First-principles data

* PdAuSn4Bi4 in #17, SL with (m, n) = (2, 2): r2SCAN meta-GGA mean distance from Bi to its 4 nearest neighbours 3.160 Å